DFT results

a free-standing (001) film of 6 cation layers cut from polar orthorhombic (Pca21) ZrO2, polar axis c, 1×2 cell, with 2 × (OH⁻ added on the positive face and H⁺ added on the negative face), doped with 2 La for Zr and 1 O vacancy per 53 Å² cell, dopants in the middle layers | PBEsol on r2SCAN+rVV10 geometries (remark: not checked against measurements; the doped film is only metastable; includes a rearrangement of a face) | La doping energy ΔE with uptake of La<sub>2</sub>O<sub>3</sub> (hexagonal) and release of ZrO<sub>2</sub> (monoclinic): -0.006 eV per La